First-principles data

Within DFT-PBEsol, K2HfTeO6 (Fm-3m) is found to have a lowest optical phonon at the zone centre (negative if imaginary) of 137.2 cm⁻¹, a mean electronic relative permittivity of 4.177, a long-wavelength refractive index (mean over directions) of 2.044 and a birefringence (extraordinary less ordinary index) of 0.000. Within DFT-PBEsol, TiAuIn2 (P4/mmm) is found to have a resistivity times mean free path, ρλ (mean over directions) of 15.70 10⁻¹⁶ Ω m², a resistivity times mean free path, ρλ (in the basal plane) of 17.82 10⁻¹⁶ Ω m², a resistivity times mean free path, ρλ (along c) of 12.69 10⁻¹⁶ Ω m², a Poisson's ratio (Hill average) of 0.318, a longitudinal speed of sound in a polycrystal of 4.071 km/s and a transverse speed of sound in a polycrystal of 2.103 km/s.